Simulation summary

Crystal & Space group & Theory & Enthalpy of formation [eV/atom] \\
\hline
Bi16Ti14RuWO56 & C2 & r2SCAN & -2.30 \\
K5TlBi4Se2S8 & R-3m & r2SCAN+rVV10 & -0.91 \\
PaSnGe & Cmcm & r2SCAN & -0.39 \\
RbV16S4 & Cmmm & r2SCAN & -0.47 \\